## AgIn5Ga2 in Cmcm
DFT (r2SCAN) results
volume per atom: 23.4 Å³/atom

## NiZnFrF6 in Imma, no. 74
r²SCAN+U results
highest spin moment in any atom-centred sphere: 0.96 μ_B
energy of the lowest competing magnetic order relative to the lowest altermagnetic order: -2.5 meV per magnetic atom

## RhMgSb in F-43m, no. 216
DFT (r2SCAN) results
real permittivity ε′ at 633 nm: -2.1
imaginary part of the dielectric function at 633 nm: 7.4

## PaRb2F7 in C2/c, no. 15
DFT (r2SCAN) results
me* along c: 19 mₑ

## In2KCsI8 in R-3, no. 148
r²SCAN+rVV10 results
valence-band hole effective mass within the ab plane: 3.5 mₑ
c-axis hole mass mh,c: 4.3 mₑ

## Rb3SrP2O8 in C2/m, no. 12
DFT (r2SCAN) results
hole mass along an axis tilted 16° from [101]: 3.1 mₑ
mh* along [10−1]: 21 mₑ
mh* along b: 25 mₑ

## YPtZnAl2 in I4mm
DFT (r2SCAN) results
ε2^inter(3 eV): 11
ε2^inter(5 eV): 8.0

## CuKBr2F in P2_1/m, no. 11
hybrid DFT (HSE06) results
largest magnitude of the magnetisation integrated over one Cu-centred atomic sphere: 0.67 μ_B
largest magnitude of the magnetisation integrated over one Br-centred atomic sphere: 0.10 μ_B

## Sn4Ag3MgSr2 in P-4m2, no. 115
DFT (r2SCAN) results
ε2^inter(3 eV): 14
ε2^inter(5 eV): 5.3

## C20H14ClNO2 in P-1, no. 2
r²SCAN+rVV10 results
energy offset between the first and second valence bands: 0.21 eV

## BeRb2GeBr6 in R3, no. 146
r²SCAN+rVV10 results
formation energy per atom: -1.31 eV atom⁻¹

## Hg2Sb3I in C2/c, no. 15
r²SCAN+rVV10 results
occupied I 5p band centre relative to the VBM: -1.70 eV

## Zn5Au4 in I4/mmm, no. 139
DFT (r2SCAN) results
ε2^inter(3 eV): 6.9
ε2^inter(5 eV): 4.2

## InRhZr6 in R-3, no. 148
DFT (r2SCAN) results
modulus of elasticity in shear: 47.9 GPa
modulus of elasticity: 123 GPa
negative ratio of transverse to axial strain: 0.29
mass per unit volume: 7.40 g/cm3
K: 96.6 GPa
universal anisotropic index: 0.35

## ThCuKSe2S in Cmcm, no. 63
r²SCAN+rVV10 shifted to the HSE06 gap results
calculated absorption edge offset above Eg: 0.39 eV
absorption threshold for vertical transitions at α = 10 μm⁻¹: 3.55 eV
α at 589 nm (direct transitions only): 0.00 per μm
limiting efficiency of a 0.5-micrometre-thick solar cell based on the direct absorption spectrum: 5.1 %

## Sn2CaSrCl8 in P-1, no. 2
r²SCAN+rVV10 results
calculated lowest direct energy gap with spin–orbit effects: 3.82 eV

## Ti3As in P4_2/n, no. 86
DFT (r2SCAN) results
relative change in magnetic moment per unit volumetric strain, (dM/M)/(dV/V): 5.59
K: 138 GPa

## Al8PdSc2 in P4/mmm, no. 123
DFT (r2SCAN) results
n(Sc 3d) per atom summed over filled states: 2.2
occupied Sc 3d band center relative to the Fermi level: -2.22 eV
n(Pd 4d) per atom summed over filled states: 9.3
occupied Pd 4d band center relative to the Fermi level: -5.08 eV
n(Al 3p) per atom summed over filled states: 2.2
occupied Al 3p band center relative to the Fermi level: -3.75 eV

## Au4Hf3Si2 in P-62m, no. 189
DFT (r2SCAN) results
bare Drude plasma energy: 2.53 eV
lowest of the three principal unscreened plasma energies: 2.43 eV
position of the lowest plasmon resonance: 13.95 eV
solar-weighted absorptance of an optically thick sample: 49 %
visible light transmission (VLT) through a 10 nm film: 21 %
spectral width of the hyperbolic regime: 0.00 eV

## IrRhZr4 in I422, no. 97
DFT (r2SCAN) results
real permittivity ε′ at 633 nm: 2.8
imaginary part of the dielectric function at 633 nm: 25

## YZrAl2 in Pmmm
DFT (r2SCAN) results
average net Bader charge per Y atom: 1.25 e
average net Bader charge per Zr atom: 0.79 e
average net Bader charge per Al atom: -1.02 e

## Ir7Fe in Fm-3m, no. 225
DFT (r2SCAN) results
volume per atom: 14.0 Å³/atom

## Y2MnCuC in P4/mmm
DFT (r2SCAN) results
ε2^inter(0.5 eV): 44
ε2^inter(0.75 eV): 30
ε2^inter(1 eV): 23
ε2^inter(1.25 eV): 19
ε2^inter(1.5 eV): 12
ε2^inter(2 eV): 11

## RhNi5Co6 in Cmmm, no. 65
DFT (r2SCAN) results
n(Co 3d) per atom summed over filled states: 7.7
occupied Co 3d band center relative to the Fermi level: -2.99 eV
n(Ni 3d) per atom summed over filled states: 8.8
occupied Ni 3d band center relative to the Fermi level: -2.35 eV
n(Rh 4d) per atom summed over filled states: 8.4
occupied Rh 4d band center relative to the Fermi level: -3.26 eV